Q: What does PBE give for Ge₃Sn₂SiN₈ (space group R-3m)?
A: The bulk modulus is 201 GPa.

Task: estimate the PBE result for MgZn₃Se₄ (space group P-43m).
Answer: bulk modulus 53 GPa

Task: estimate the BLYP result for Sc4InN5 (space group R-3m).
Answer: bulk modulus 179 GPa

Task: estimate the SevenNet-0 (machine-learned potential) result for Sn2SiGeO8 (space group Immm).
Answer: bulk modulus 215 GPa

Task: estimate the PBEsol result for Nb2AsP (space group Pmm2).
Answer: bulk modulus 191 GPa

Q: What does r2SCAN give for InGa₃P₂As₂ (space group Pm)?
A: The bulk modulus is 74 GPa.

Task: estimate the PET-OMat-S+D3(BJ) (machine-learned potential) result for Cd₄S₂SeTe (space group Cm).
Answer: bulk modulus 50 GPa

Q: What does PET-OMat-S (machine-learned potential) give for In2GaAl2P5 (space group Cm)?
A: The bulk modulus is 71 GPa.

Q: What does MACE-MPA-0 (machine-learned potential) give for ZrPtSi2 (space group Pmn21)?
A: The bulk modulus is 151 GPa.

Task: estimate the GFN1-xTB (tight binding) result for GaAl₂P₃ (space group Imm2).
Answer: bulk modulus 66 GPa

Task: estimate the PBE result for Ag₂CuAl₂ (space group C2/m).
Answer: bulk modulus 100 GPa

Task: estimate the SevenNet-0+D3(BJ) (machine-learned potential) result for Ga₄SeS₃ (space group Cm).
Answer: bulk modulus 29 GPa

Task: estimate the PET-OMAD-S (machine-learned potential) result for In₂B₃N₅ (space group Imm2).
Answer: bulk modulus 238 GPa

Q: What does MACE-MPA-0 (machine-learned potential) give for HfRu₂IrO₈ (space group P2/m)?
A: The bulk modulus is 219 GPa.

Task: estimate the MACE-MPA-0 (machine-learned potential) result for ZnPb (space group P4/mmm) (remark: doubtful: this method may have relaxed the cell to another structure than the given one).
Answer: bulk modulus 39 GPa

Q: What does MACE-MPA-0 (machine-learned potential) give for BaSr₂Ti₃O₉ (space group P3m1)?
A: The bulk modulus is 121 GPa.

Task: estimate the MACE-MPA-0 (machine-learned potential) result for InGaAl2O6 (space group Cm).
Answer: bulk modulus 152 GPa

Task: estimate the PET-MAD-S 1.6 (machine-learned potential) result for Hf₂NbTaTiC₅ (space group Imm2).
Answer: bulk modulus 245 GPa

Task: estimate the rev-vdW-DF2 result for CdI2-type magnesium diiodide.
Answer: bulk modulus 18 GPa

Q: What does PBEsol give for MgCdZn₂O₄ (space group Amm2)?
A: The bulk modulus is 113 GPa.

Q: What does PET-MAD-S 1.6 (machine-learned potential) give for Nb₂GeSe (space group Imm2)?
A: The bulk modulus is 151 GPa.

Q: What does PET-OMAD-S (machine-learned potential) give for InGaS3 (space group C2/m)?
A: The bulk modulus is 61 GPa.

Task: estimate the MACE-MPA-0 (machine-learned potential) result for PdNiGe2 (space group Pmn21).
Answer: bulk modulus 119 GPa

Task: estimate the MACE-MPA-0+D3(BJ) (machine-learned potential) result for K₅SrCaP₃ (space group I-4m2).
Answer: bulk modulus 27 GPa

Q: What does SevenNet-0 (machine-learned potential) give for Al₃N₂P (space group P3m1)?
A: The bulk modulus is 126 GPa.

Task: estimate the PBE result for Ba₂AlAs (space group Amm2).
Answer: bulk modulus 29 GPa

Q: What does SevenNet-0 (machine-learned potential) give for Mg₂TiGeO₆ (space group R3)?
A: The bulk modulus is 161 GPa.

Q: What does SevenNet-0 (machine-learned potential) give for ScAl₃N₄ (space group Pm-3m)?
A: The bulk modulus is 300 GPa.

Q: What does MACE-MPA-0 (machine-learned potential) give for ScInSi2O7 (space group C2)?
A: The bulk modulus is 150 GPa.

Q: What does PET-OMAD-S+D3(BJ) (machine-learned potential) give for In₂AlAs₂Sb (space group Imm2)?
A: The bulk modulus is 57 GPa.

Task: estimate the PET-OMat-S (machine-learned potential) result for Pt₃Si₂ (space group Cmcm).
Answer: bulk modulus 203 GPa

Task: estimate the PBEsol result for MgZn4S5 (space group Imm2).
Answer: bulk modulus 74 GPa